Simulation summary

Experimentally, undoped K2CdSnS4 (monoclinic) has a band gap of 2.2 eV. DFT-HSE06 gives iodine on the sulfur site (site 2 of 2) in K2CdSnS4 (C2, monoclinic) (with 25% iodine) a calculated maximum gap around the Fermi energy of 1.014 eV, a calculated HOMO-LUMO gap of 0.574 eV, a net spin magnetisation per cell of 1 μB and a largest local magnetic moment (spin contribution) of 0.204 μB.